DFT results

r²SCAN+rVV10 gives HfSbTe (#71) an enthalpy of formation of -0.76 eV/atom.

the RPA on formation and cohesion (on r²SCAN's orbitals) gives calcium palladium silicide (CaPd2Si2) (#139) a formation energy in the random phase approximation of -0.73 eV/atom and a RPA cohesive energy of 4.26 eV/atom.

r²SCAN+rVV10 predicts that ordered In0.5Al0.5Sb (#122) has a magnetization M of 0.00 μ_B/atom.

r²SCAN+rVV10 predicts that the Sc3SiTe2 (1 3 1) surface (#12) has an electron work function of 3.70 eV.

r²SCAN+rVV10 gives the In2AgAsSe2 (0 0 1) surface (#119) an IP of 5.34 eV.

r²SCAN gives hafnium titanium zinc nitride (HfTiZnN) (#63) a bulk modulus B_0 of 151 GPa.

r²SCAN predicts that manganese gallium oxide (Mn3Ga2O8) (#12) has a largest local moment of 3.20 μB, a magnetisation μ_0M of 0.00 T and an energy of the lowest non-ferromagnetic order relative to the ferromagnetic state of -27 meV per magnetic atom.

r²SCAN gives a (0 1 1)-oriented surface of rhodium indium silicide (Rh2InSi) (#62) a surface energy γ of 1.11 J/m².

HSE gives calcium rhenium nitride (Ca5Re2N6) (#15) a computed direct gap E_g^dir of 1.05 eV and a computed band gap in the presence of spin-orbit coupling of 1.06 eV.

r²SCAN+rVV10 gives the (0001) surface of ilmenite-type LiAsO3 (R-3) a surface energy γ of 0.45 J/m².

r²SCAN gives a (10-14)-oriented surface of magnesium manganese titanium oxide (MgMnTi2O6) (#146) a surface energy γ of 1.07 J/m².

diffusion Monte Carlo on cohesion (with LDA's fixed nodes) gives lithium scandium fluoride (LiScF4) (#60) a DMC cohesive energy of 5.444 eV/atom.

HSE gives sodium telluride (Na2Te2) (#194) a magnetization M of 0.00 μ_B/atom.

r²SCAN gives ordered Hf0.25Ti0.75 (#194) a bulk modulus B_0 of 114 GPa.

Experimentally, MoSrO4 (I41/a) has a density of 4.662 g/cm³ (scheelite). derived from the RPA on the volume (on r²SCAN's orbitals) predicts that scheelite-type MoSrO4 (#88) has a RPA mass density of 4.71 g cm⁻³.

r²SCAN+rVV10 predicts that LiCaSb (Pnma) has a bulk modulus B_0 of 39 GPa.